{"compound": "AlGa2N3", "space_group": "No. 8", "system": "+3% uniaxial strain along [100], other dimensions held", "method": "GGA-PBE", "conduction-band effective mass [mₑ]": 0.19}
{"compound": "S3SeWZr", "space_group": "No. 156", "method": "LDA", "remark": "doubtful: it includes the strain energy of another functional's geometry", "E_f [eV per atom]": -1.20}
{"compound": "AsNb2P", "space_group": "No. 44", "system": "-2.25% biaxial strain in the (001) plane, other dimensions held", "method": "GGA-PBE", "DOS within ~0.2 eV of EF [states/eV per atom]": 0.186, "elastic strain energy [meV per atom]": 25.31, "mean in-plane stress (negative in compression) [GPa]": -11.05}
{"compound": "O5SnW", "space_group": "No. 6", "method": "r²SCAN", "calculated band-gap energy [eV]": 0.67}
{"compound": "CaLa2O6Zr", "space_group": "No. 14", "method": "GGA-PBEsol", "average distance from the Ca site to its 4 nearest neighbors [Å]": 2.219}
{"compound": "Mo4Te3", "space_group": "No. 166", "system": "+1.6% biaxial strain in the (0001) plane", "method": "WC", "DOS within ~0.2 eV of EF [states/eV per atom]": 0.727}
{"compound": "O4SiSn", "space_group": "No. 31", "method": "GGA-PBEsol", "volume per atom [Å3/atom]": 9.9}
{"compound": "PbSnBi2", "space_group": "P3m1", "method": "LDA", "remark": "doubtful: it includes the strain energy of another functional's geometry", "E_f [eV per atom]": 0.15}
{"compound": "Rb3Bi2", "space_group": "C2/c", "method": "GGA-PBEsol", "DOS within ~0.2 eV of EF [states/eV per atom]": 0.935}
{"compound": "SrCaSn2O6", "space_group": "P4/mmm", "method": "PW91", "remark": "doubtful: it includes the strain energy of another functional's geometry", "E_f [eV per atom]": -2.20}
{"compound": "BiNbO4", "space_group": "No. 65", "method": "GGA-PBEsol", "E_f [eV per atom]": -2.07}
{"compound": "Al2GaInS6", "space_group": "No. 146", "method": "WC", "calculated smallest valence-to-conduction band gap at the same k-point [eV]": 1.475}
{"compound": "CrO4Ti", "space_group": "No. 31", "system": "+2.25% shear strain between [010] and [001]", "method": "PW91", "net magnetization [Bohr magnetons per atom]": 0.33}
{"compound": "FeLa2O6Sc", "space_group": "No. 148", "method": "rSCAN", "net magnetization [Bohr magnetons per atom]": 0.50}
{"compound": "CoF2", "space_group": "P42/mnm", "method": "PBEsol+U", "net magnetization [Bohr magnetons per atom]": 1.00}
{"compound": "O6PbSrZr2", "space_group": "No. 107", "method": "GGA-PBE", "conduction-band effective mass [mₑ]": 0.46}
{"compound": "LaZr3Si4", "space_group": "Pm", "method": "GGA-PBE", "E_f [eV per atom]": -0.77}
{"compound": "cubic BaTiO3", "space_group": "Pm-3m", "system": "-0.8% biaxial strain in the (001) plane", "method": "GGA-PBEsol", "remark": "doubtful", "harmonic average of the effective mass of holes over crystal directions [mₑ]": 1.143}
{"compound": "BiSbSeTe2", "system": "two-dimensional (2D) nanosheet, -3% biaxial strain in its plane", "method": "PET-OMAD-S (machine-learned potential)", "elastic strain energy [meV per atom]": 11.60, "avg. in-plane σ2D (tension > 0) [N/m]": -2.132}
{"compound": "MgCdTi2O6", "space_group": "R3", "system": "+1.2% uniaxial strain along [1-100]", "method": "SevenNet-l3i5 (machine-learned potential)", "elastic strain energy [meV per atom]": 0.965, "uniaxial tensile stress (negative in compression) [GPa]": 2.274}
{"compound": "MoN2W", "space_group": "No. 164", "system": "+1% biaxial strain in the (10-10) plane", "method": "MACE-MPA-0 (machine-learned potential)", "volume per atom [Å3/atom]": 10.1}
{"compound": "FeB-type SiTi", "space_group": "No. 62", "system": "+3% uniaxial strain along [001], other dimensions held", "method": "r²SCAN", "softest optical mode frequency at q = 0 (negative if unstable) [cm^-1]": 163.7}
{"compound": "WSeTe", "system": "sheet, +1% uniaxial strain along a shortest lattice vector", "method": "HSE06@PBE", "electron affinity [eV]": 3.11}
{"compound": "CoNi3Si4", "space_group": "No. 146", "system": "-1.5% biaxial strain in the (0001) plane", "method": "GGA-PBE", "strain perpendicular to the (0001) plane [%]": 1.452}